Simulation summary

Calculations on LiTaO3 (lithium tantalum oxide) in No. 62 with PBE yield a calculated density of 7.297 g/cm³, an average nearest-neighbor distance of 1.951 Å, an a of 5.116 Å, a b-axis lattice constant of 8.850 Å, a unit-cell edge length c of 4.742 Å and a shortest interatomic distance involving Ta of 1.919 Å. Experiment gives LiTaO3 (trigonal, R3c) a density of 7.45 g/cm³ (single crystal, 298 K).
Calculations on Sr2SnZrO6 (strontium tin zirconium oxide) in No. 87 with PBEsol yield a calculated density of 5.914 g/cm³, an average nearest-neighbor distance of 2.169 Å, an a of 5.720 Å, a unit-cell edge length c of 8.258 Å and an average of the 6 shortest interatomic distances from the Sn site of 2.061 Å.
Calculations on GdInGa2O6 (gadolinium indium gallium oxide) in No. 8 with PBE yield a calculated density of 6.484 g/cm³, an average nearest-neighbor distance of 1.972 Å, an a of 12.43 Å, a b-axis lattice constant of 3.405 Å, a unit-cell edge length c of 6.184 Å and a conventional unit-cell parameter β of 96.80 °.
Calculations on Ta4WCN4 in No. 156 with PBEsol yield a calculated density of 15.22 g/cm³, an average nearest-neighbor distance of 2.191 Å, an a of 2.930 Å, a unit-cell edge length c of 14.32 Å and an average of the 6 shortest interatomic distances from the Ta site of 2.228 Å.
Calculations on Ga2SeTe2 in No. 166 with rev-vdW-DF2 yield a calculated density of 6.281 g/cm³, an average nearest-neighbor distance of 2.755 Å, an a of 4.000 Å, a unit-cell edge length c of 27.11 Å and an average of the 6 shortest interatomic distances from the Ga site of 2.792 Å.
Calculations on ordered Cd0.25Mg0.75O in No. 8 with PBEsol yield a calculated density of 4.019 g/cm³, an average nearest-neighbor distance of 2.000 Å, an a of 10.52 Å, a b-axis lattice constant of 6.717 Å, a unit-cell edge length c of 7.833 Å and a conventional unit-cell parameter β of 131.9 °.
With PBE, we obtain for Hf2NbSiO8 in No. 35 a calculated density of 7.445 g/cm³, an average nearest-neighbor distance of 1.926 Å, an a of 6.598 Å, a b-axis lattice constant of 6.678 Å, a unit-cell edge length c of 6.135 Å and an average of the 6 shortest interatomic distances from the Nb site of 2.051 Å.
Calculations on CuCdZnO3 (copper cadmium zinc oxide) in No. 44 with PBE yield a calculated density of 6.062 g/cm³, an average nearest-neighbor distance of 2.033 Å, an a of 3.587 Å, a b-axis lattice constant of 3.632 Å, a unit-cell edge length c of 12.17 Å and an average of the 4 shortest interatomic distances from the Cu site of 1.958 Å.
With PBE, we obtain for PbGe7 (lead germanide) in No. 25 a calculated density of 5.698 g/cm³, an average nearest-neighbor distance of 2.534 Å, an a of 4.166 Å, a b-axis lattice constant of 8.402 Å, a unit-cell edge length c of 5.958 Å and an average of the 4 shortest interatomic distances from the Pb site of 2.720 Å.
Calculations on intermetallic PtAgCuGa in No. 47 with PBEsol yield a calculated density of 12.65 g/cm³, an average nearest-neighbor distance of 2.647 Å, an a of 3.619 Å, a b-axis lattice constant of 3.863 Å, a unit-cell edge length c of 4.096 Å and an average of the 12 shortest interatomic distances from the Ga site of 2.732 Å.
Calculations on CSi3 in No. 156 with r²SCAN yield a calculated density of 2.714 g/cm³, an average nearest-neighbor distance of 2.044 Å, an a of 3.414 Å, a unit-cell edge length c of 11.67 Å and an average of the 4 shortest interatomic distances from the C site of 2.015 Å.
Calculations on Rb4CuBiBr3 (rubidium copper bismuth bromide) in No. 187 with PBE yield a calculated density of 3.229 g/cm³, an average nearest-neighbor distance of 3.339 Å, an a of 10.30 Å, a unit-cell edge length c of 4.781 Å and an average of the 2 shortest interatomic distances from the Bi site of 2.390 Å.
With PBEsol, we obtain for ordered Sc0.8Ga0.2N in No. 160 a calculated density of 3.879 g/cm³, an average nearest-neighbor distance of 2.049 Å, an a of 3.378 Å, a unit-cell edge length c of 41.53 Å and an average of the 4 shortest interatomic distances from the Sc site of 2.085 Å.
Calculations on TaIr3O8 in Cmmm with PBE yield a calculated density of 10.82 g/cm³, an average nearest-neighbor distance of 1.999 Å, an a of 6.519 Å, a b-axis lattice constant of 6.628 Å, a unit-cell edge length c of 6.290 Å and an average of the 6 shortest interatomic distances from the Ir site of 2.028 Å.
Calculations on intermetallic Au4GaPb in No. 146 with PBEsol yield a calculated density of 15.13 g/cm³, an average nearest-neighbor distance of 2.777 Å, an a of 5.459 Å, a unit-cell edge length c of 13.58 Å and an average of the 12 shortest interatomic distances from the Pb site of 3.149 Å.
With PBEsol, we obtain for NaCl-type AgI (-0.8% (001) biaxial strain) a calculated density of 7.339 g/cm³, an average nearest-neighbor distance of 2.968 Å, a minimum first-shell coordination distance d_min of I of 2.968 Å, a longest center-to-vertex distance in the I coordination polyhedron of 3.014 Å and a relative change in the (001) interplanar spacing of 0.739 %. In the lab, unstrained AgI (phase not stated) shows a density of 5.67 g/cm³ (298 K).